First-principles data

LDA+SOC predicts that VFe<sub>2</sub>Ni (P4/mmm) (2.5 GPa) (remark: doubtful) has a density of states within about 0.2 eV of the Fermi energy of 0.990 states/eV per atom, a highest spin magnetic moment among all atomic sites of 1.536 μB and a maximum magnitude of the site-projected orbital moment of 0.045 μB.
DFT (PBEsol) gives LuIn2Ga2N5 (Imm2) an incompressibility of 150 GPa.
MACE-MPA-0 (machine-learned potential) gives Ba<sub>4</sub>HfGe<sub>3</sub>O<sub>12</sub> (P4/mmm) a softest optical mode frequency at q = 0 (negative if unstable) of -42.81 cm⁻¹.
hybrid DFT (HSE06) predicts that ScSbSe (P4/nmm) has a mean atomic volume of 23.9 Å³/atom.
RS-DDH predicts that CsAuCdSe<sub>2</sub> (Cmme) ((001) biaxial strain, ε<sub>∥</sub> = +1.5%, ε<sub>⊥</sub> = 0) has a calculated energy band gap of 3.13 eV.
r2SCAN+rVV10 predicts that BaAl<sub>2</sub>PbO<sub>6</sub> (R-3) has a mean atomic volume of 14.7 Å³/atom.
DFT (r2SCAN) predicts that SrNiCu<sub>2</sub> (R3m) has a ρ<sub>0λ</sub> within the basal plane of 11.04 10⁻¹⁶ Ω m² and an out-of-plane (c-axis) ρλ product of 27.03 10⁻¹⁶ Ω m².
hybrid DFT (HSE06) predicts that Sr4SnTe5 (I4/mmm) has a calculated E<sub>g</sub>^dir of 1.219 eV.
PET-OMAD-S (machine-learned potential) predicts that BaLuIn<sub>2</sub> (P4/mmm) has a softest optical mode frequency at q = 0 (negative if unstable) of 65.20 cm⁻¹.
DFT (PBEsol) predicts that CaAg<sub>3</sub>B (P-6m2) (keeping the CaPt<sub>3</sub>B lattice) has a density of states within about 0.2 eV of the Fermi energy of 0.399 states/eV per atom, a Drude ħω_p (rms average over x, y and z) of 5.942 eV, a ħω_p,ab of 4.040 eV, a Drude plasma energy ħω_p along the c axis of 8.559 eV, a ρ × λ (directional average) of 11.23 10⁻¹⁶ Ω m² and a ρ<sub>0λ</sub> within the basal plane of 21.59 10⁻¹⁶ Ω m².
optB86b-vdW predicts that Ga<sub>2</sub>SbS<sub>4</sub> (I4/m) (remark: doubtful: a missing or small moment may come from starting with too little spin, or none) has a density of states within about 0.2 eV of the Fermi energy of 0.649 states/eV per atom.
DFT (r2SCAN) predicts that Ti2TaWN4 (I4/mmm) has a mean atomic volume of 9.9 Å³/atom.
DFT (r2SCAN) predicts that Sr<sub>2</sub>AuIn<sub>3</sub> (Cm) has a ρ(300 K) of 45.2 μΩ cm.
DFT-LDA predicts that GaSiSb (P-3m1) has a heat of formation of 0.03 eV per atom.
DFT (PBEsol) gives DyZr<sub>2</sub>N<sub>3</sub> (P-3m1) a volumetric mass density of 8.640 g cm⁻³, a mean distance to the closest neighbouring atom of 2.288 Å, an a-axis lattice constant of 3.259 Å, a lattice constant c of 8.087 Å and a mean Dy-site bond distance (CN = 6) of 2.391 Å.
DFT (r2SCAN) gives Mg2Hg2Se3Te (P3m1) (+2% biaxial strain in the (0001) plane, other dimensions held) an E<sub>strain</sub> of 7.422 meV per atom and a mean in-plane stress (negative in compression) of 1.919 GPa.
hybrid DFT (HSE06) predicts that Ca<sub>2</sub>FeO<sub>3</sub> (P-3m1) has a heat of formation of -2.48 eV per atom.
hybrid DFT (HSE06) predicts that Na2BrCl (Cmmm) has a calculated E<sub>g</sub>^dir of 5.619 eV.
SevenNet-0 (machine-learned potential) gives TiFeCoGa (F-43m) a mean atomic volume of 12.3 Å³/atom.
PET-MAD-S 1.6 (machine-learned potential) predicts that Hf2Ti4CN5 (P3m1) has a second-order elastic constant C<sub>44</sub> of 187.6 GPa, a Voigt-Reuss-Hill Poisson ratio ν<sub>VRH</sub> of 0.233, an isotropic aggregate V<sub>P</sub> of 7.343 km s⁻¹, a polycrystalline shear wave velocity of 4.330 km s⁻¹ and a Debye characteristic temperature from elastic data of 654.6 K.
DFT-LDA gives ZrS<sub>2</sub> (P6<sub>3</sub>mc) a softest optical mode frequency at q = 0 (negative if unstable) of 22.48 cm⁻¹.
DFT (r2SCAN) predicts that Ag<sub>2</sub>MgGeSeTe<sub>3</sub> (Cm) has a hole eff. mass (directional harmonic avg.) of 0.212 m_e.
DFT (PBEsol) predicts that Ti3RuRh2 (P4/mmm) has a density of states within about 0.4 eV of the Fermi energy of 1.091 states/eV per atom and a maximum phonon frequency at Γ (simulation cell) of 273.9 cm⁻¹.
DFT (PBEsol) predicts that Pt<sub>3</sub>Cd (P4/mmm) has a second-order elastic constant C<sub>13</sub> of 187.4 GPa, a second-order elastic constant C<sub>33</sub> of 292.3 GPa, a second-order elastic constant C<sub>44</sub> of 72.73 GPa, a Drude ħω_p (rms average over x, y and z) of 6.107 eV, a ħω_p,ab of 6.916 eV and a Drude plasma energy ħω_p along the c axis of 4.026 eV.
DFT-LDA gives Ti<sub>2</sub>NbIn (Fm-3m) a heat of formation of -0.16 eV per atom.
DFT (PBEsol) gives GaSb<sub>3</sub>As<sub>4</sub> (P-3m1) a softest optical mode frequency at q = 0 (negative if unstable) of -83.75 cm⁻¹.
DFT (PBEsol) predicts that CdZrZn2 (P4/mmm) has a ρ × λ (directional average) of 11.56 10⁻¹⁶ Ω m², a ρ<sub>0λ</sub> within the basal plane of 10.68 10⁻¹⁶ Ω m², an out-of-plane (c-axis) ρλ product of 13.85 10⁻¹⁶ Ω m², a Voigt-Reuss-Hill Poisson ratio ν<sub>VRH</sub> of 0.316, an isotropic aggregate V<sub>P</sub> of 4.306 km s⁻¹ and a polycrystalline shear wave velocity of 2.235 km s⁻¹.
SevenNet-0 (machine-learned potential) predicts that ScZnCoGa (F-43m) (remark: without LO-TO splitting) has a highest Γ-point phonon frequency of 232 cm⁻¹.
HSE06+D3(BJ) gives HfNbSnS<sub>6</sub> (R3) a density of states within about 0.2 eV of the Fermi energy of 0.170 states/eV per atom.
DFT (PBEsol) gives CuNiSn<sub>4</sub> (P4/mmm) a density of states within about 0.2 eV of the Fermi energy of 0.362 states/eV per atom, a Drude ħω_p (rms average over x, y and z) of 6.452 eV, a ħω_p,ab of 6.209 eV, a Drude plasma energy ħω_p along the c axis of 6.912 eV, a ρ × λ (directional average) of 11.38 10⁻¹⁶ Ω m² and a ρ<sub>0λ</sub> within the basal plane of 12.04 10⁻¹⁶ Ω m².
DFT (PBEsol) gives Na<sub>3</sub>GaI<sub>4</sub> (I4/mmm) a heat of formation of -1.17 eV per atom.
DFT (r2SCAN) gives KHBrI (Pm) a CBM effective mass of 0.39 m_e.